Calculated properties

At the GW (G0W0@r2SCAN) level, HgSe (mercury selenide) (C2) shows a calculated band gap of 1.24 eV. In experiments on HgSe (F-43m), the band gap is 0.0 eV (zero-gap material).